DFT-r2SCAN gives monoclinic Sc<sub>12</sub>C<sub>5</sub>S (C2/m, #12) a J<sub>s</sub> of 0.022 T and a spin polarization ratio at the Fermi level of -28 %.
r2SCAN shifted to the HSE06 gap predicts that Yb3AgO6 (P-1) has a n(0) of 2.35, an ε<sub>∞</sub> of 5.50, an optical constant n at 589 nm of 2.67, a birefringence Δn at long wavelengths of 0.494, a refractive-index anisotropy at 589 nm of 0.823 and a photon energy at which the direct absorption coefficient reaches 1 μm⁻¹ of 2.18 eV.